Computed values

r²SCAN predicts that FeIr2Si (No. 123) has a calculated bandgap energy of 0.00 eV.